First-principles data

Y4ScAlN6 (C2/m) by r²SCAN+D3(BJ)+SOC (remark: doubtful: it includes the strain energy of another functional's geometry) → E_mix (ref. Y2ScN3 and Y2AlN3, both Immm) 17.32 meV/atom